Computed values

| compound | theory | remark | result |
|---|---|---|---|
| P63/mmc Zr2N2S(10-10) on P63/mmc MoTe2(0001), fit 2 | r2SCAN+rVV10 | - | work of interfacial separation 0.266 J m⁻²; smallest cross-interface atomic separation 3.40 Å; interface dipole potential 0.147 eV |
| CdCl$_2$/MoO$_3$ vdW heterojunction | r2SCAN+rVV10 with HSE06 band edges | this method failed a lab check: barrier for holes | VBO (MoO$_3$ − CdCl$_2$) -0.666 eV |
| CaPdF$_6$(01$\bar{1}$2) (R$\bar{3}$)/Si$_2$N$_2$O(010) (Cmc2$_1$) heterointerface, fit 2 | r2SCAN+rVV10 with HSE06 band edges | - | VBO (CaPdF$_6$ − Si$_2$N$_2$O) -1.58 eV; CBO (CaPdF$_6$ − Si$_2$N$_2$O) -3.80 eV |
| Cu(100) (Fm$\bar{3}$m)/LuN(100) (Fm$\bar{3}$m) stack | r2SCAN+rVV10 | this method failed a lab check: work of separation | work of interfacial separation 1.76 J m⁻² |